DFT results

r2SCAN+rVV10 predicts that monoclinic Al1 Na1 S1 Te1 in #15 has a shear modulus G of 9 GPa and a Young's modulus (Y) of 24 GPa.
r²SCAN gives orthorhombic O5 Ta1 V1 in #62 a heat of formation of -2.81 eV atom⁻¹.
r²SCAN gives monoclinic Al2 Li2 O12 Si3 Ti1 in #4 a computed bandgap of 4.31 eV.
HSE06 predicts that trigonal As1 Mo1 Te2 in #164 has a computed bandgap of 0.97 eV.
PBEsol, at the ground state's structure gives scheelite lanthanum orthoniobate an estimated depth of the Ce³⁺ 5d level below the conduction band edge of 0.13 eV.
HSE06 predicts that hexagonal Mo2 N3 in #182 has a computed bandgap of 0.00 eV.
HSE06 gives BaTh4(AsO4)6 in C2 a computed bandgap of 6.15 eV.
HSE06 gives H8Si12C4O23F2 in P1 a computed bandgap of 6.10 eV.
r²SCAN gives the orthorhombic Co3 Ni3 Ti2 (112) surface in #47 (slab: large) an adsorption energy E_ads of H at the r2SCAN level of -0.84 eV, an adsorption energy E_ads of N at the r2SCAN level of -1.11 eV and a r2SCAN adsorption energy of H relative to that of N of 0.27 eV.
r2SCAN+rVV10 gives MgAs2O6 in P-31m a heat of formation of -1.84 eV atom⁻¹.
r²SCAN predicts that monoclinic K1 P1 S4 Sn1 in #4 has a heat of formation of -0.74 eV atom⁻¹.
HSE06 gives orthorhombic Ba1 Cl1 Te1 in #64 a computed direct band gap of 2.12 eV and a computed SOC-corrected band gap of 1.45 eV.
r2SCAN+rVV10 gives orthorhombic F1 O3 V1 Zn1 in #31 a cell volume per atom of 10.4 Å^3/atom.
r2SCAN+rVV10 gives the tetragonal Hf1 O4 Sn2 (110) surface in #135 a surface energy of 0.48 J m-2.
the study of a defect (r2SCAN, against HSE06's band edges) predicts that interstitial H (H_i) in stannite copper cadmium germanium selenide in #121 has an E_form (mid-gap Fermi level, growth conditions favoring the defect) of 1.52 eV.
PBEsol predicts that the rhombohedral Hf12 N13 (10-11) surface in #148 has an electron work function of 2.91 eV.
r2SCAN+rVV10 gives orthorhombic Ca1 Ga2 Te4 in #66 a cell volume per atom of 31.1 Å^3/atom.
r2SCAN+rVV10 predicts that monoclinic Ca1 Hf2 O6 Sr1 in #11 has a heat of formation of -3.70 eV atom⁻¹.
r²SCAN gives CaB5C2N2H3 in Cmc21 a heat of formation of -0.60 eV atom⁻¹.
r2SCAN+rVV10 gives Ba2AgBi in Fm-3m a cell volume per atom of 36.4 Å^3/atom.
r²SCAN gives tetragonal ZnSiAs2 (zinc silicon diarsenide) in #112 a formation energy ΔEcp relative to the most competing phases of 24 meV/atom.
r2SCAN+rVV10 predicts that tetragonal S6 Se2 Ti3 Zn2 in #96 has a net magnetic moment μ of 0.00 μB/atom.
r²SCAN gives tetragonal B2 Ba1 Cd1 Pt4 in #121 a B0 of 111 GPa.
G₀W₀@r2SCAN (with r2SCAN's spin-orbit coupling added) predicts that tetragonal Ba1 Pb1 S2 in #141 has a computed G0W0+SOC direct band gap of 2.04 eV and a smallest vertical gap minus band gap by single-shot GW including spin-orbit effects of 0.01 eV.
r²SCAN gives the trigonal Ga3 Ge2 O14 Sr3 Ta1 (10-10) surface in #150 a surface energy of 0.99 J m-2.
PBEsol gives rhombohedral germanium(II) selenide in #160 a shear modulus G of 34 GPa and a Young's modulus (Y) of 83 GPa.
r²SCAN gives the rhombohedral Sn1 Sr3 Te4 (0001) surface in #166 a surface energy of 0.25 J m-2.
r2SCAN+rVV10 predicts that the trigonal Na2 O2 Sr1 (0001) surface in #164 has an electron affinity at the semilocal level of -0.59 eV and an ionisation energy I at the semilocal level of 2.80 eV.
PBEsol predicts that monoclinic Hf5 N10 Sr2 Th3 in #12 has a net magnetic moment μ of 0.00 μB/atom.
r²SCAN gives orthorhombic Ni1 Y3 in #63 a crystallographic density Dx of 5.02 g/cm^3, a formation energy ΔEcp relative to the most competing phases of 25 meV/atom, a cohesive energy of the solid of 4.43 eV atom⁻¹ and a N(EF) of 0.98 per eV per atom.
r²SCAN predicts that Nd2Rh2Al in Immm has a shear modulus G of 25 GPa and a Young's modulus (Y) of 69 GPa.
DD-r2SCANH with spin-orbit coupling gives sphalerite (zinc monosulfide) a computed bandgap of 3.91 eV. Experimentally, it has a band gap of 3.6 eV (sphalerite, at Γ).